trigonal HfCrSi2C4 [P3m1] / MACE-MPA-0 (machine-learned potential) (remark: doubtful: the cell is unstable against strain in DFT) / second-order elastic constant C44: 4.71 GPa / Poisson's ratio νH in the Hill approximation: 0.404
tetragonal Zr4PdAg [P4/mmm] / DFT-r2SCAN / formation energy: -0.3 eV atom⁻¹
rhombohedral NaNbN2 [R-3m] / HSE06@PBE / calculated band gap: 2.1 eV
Ti3Mo2 [R-3m] / DFT-r2SCAN / 300 K lattice-scattering resistivity in the basal plane: 70.07 μΩ cm / c-axis resistivity due to electron-phonon scattering at 300 K: 39.47 μΩ cm / electron-phonon coupling constant λ: 0.815 / mean free path le of conduction electrons at 300 K: 2.010 nm
orthorhombic Pd4Pt [Fmmm] / optB86b-vdW+SOC / calculated band gap: 0.0 eV
tetragonal HfTiCu4In2 [P4/mmm] / SCAN / DOS within ~0.2 eV of EF: 0.370 states/eV per atom
trigonal Ti2Mo2Se5Te3 [P3m1], under biaxial strain of +3% in the (0001) plane, other dimensions fixed / rVV10 (remark: without LO-TO splitting) / top zone-centre optical mode: 293 cm-1
tetragonal LiGaSiSe4 [I-4] / HISS / calculated band gap: 4.1 eV